Computed values

DFT-r2SCAN predicts that monoclinic Y-Sc-Al-Pb compound YSc3Al4Pb4 [#8] (at the lattice parameters of YSc3Al4Ge4) has a ⟨d_NN⟩ of 2.766 Å and an avg. NN distance at the Pb site (9 neighbors) of 2.831 Å.